Computed values

ordered SiMo0.5W0.5O5 in P-1
functional: HSE06
ρ_calc: 4.606 g/cm3
nearest-neighbor distance averaged over all atoms: 1.694 Å
a: 5.281 Å
b-axis lattice constant: 5.290 Å
lattice parameter c: 7.303 Å
average distance from W to its 6 nearest neighbors: 1.893 Å